{"formula": "α-cristobalite SiO2(101) with 4.9 single silanols per nm²", "case": "band of the Si-O stretch of OH bonded to Hf and Si (one mode per cell) at the reacting site after the step O-HfBr3* + H2S → O-HfBr2(SH)* + HBr (earlier: HfBr4 binds at O-H and loses Br as HBr), 1.6 nm² cell", "xc": "HSE06-D3(BJ)", "remark": "not checked against measurements; the product may have lower forms", "I_IR per cell (E ⊥ surface) [km/mol]": 64}